Calculations on AgAu₅Zn (P4/mmm, no. 123) with DFT (r2SCAN) yield a ⟨ε_2^inter⟩ (800–2500 nm) of 35.
With r2SCAN+rVV10, we obtain for Ba₂InTaS₆ (P2₁/c, no. 14) a shear elastic modulus of 28.3 GPa, a modulus of elasticity of 75.2 GPa, a Poisson ratio (ν) of 0.33, a crystallographic density D_x of 5.24 g/cc, a bulk modulus B of 74.0 GPa and a universal anisotropy factor A_U of 0.35.